Q: What does RPA@PBEsol give for cubic RuCrTa2 (Fm-3m, No. 225) (remark: doubtful: it includes the strain energy of another functional's geometry)?
A: The energy of formation is -0.3 eV per atom.

Q: What does DFT (r2SCAN) give for tetragonal Rh4MnTa3 (I4/mmm, No. 139)?
A: The density of states within about 0.2 eV of the Fermi level is 0.690 states/eV per atom, the spin polarisation near the Fermi level is -9.98 % and the largest spin moment on one atom is 3.797 μB.

Q: What does Stillinger-Weber (force field) give for wurtzite cadmium sulphide (P63mc, No. 186) ((11-20) in-plane biaxial strain of +1%)?
A: The energy relative to the unstrained cell is 2.047 meV/atom and the mean in-plane stress, positive in tension is 1.329 GPa.

Task: estimate the HSE06+D3 result for triclinic ScBr2Cl (P1, No. 1).
Answer: energy of mixing from ScBr3 and ScCl3 in the R-3 structure 2.711 meV/atom

Q: What does DFT (LDA) give for rhombohedral Zn4HgSe2Te3 (R3m, No. 160) (under uniaxial strain of +2.4% in the [11-20] direction)?
A: The calculated band gap is 0.0 eV.

Task: estimate the DFT (PBEsol) result for rhombohedral In3Sc4N7 (R-3m, No. 166) (remark: doubtful).
Answer: static permittivity 45

Task: estimate the DFT (PBEsol) result for RuNi2Cu (P-6m2).
Answer: calculated band gap 0.0 eV

Task: estimate the DFT (r2SCAN) result for HgMoO4 (C2/c) (-2.4% biaxial strain in the (100) plane) (remark: without LO-TO splitting).
Answer: top optical phonon 926 cm⁻¹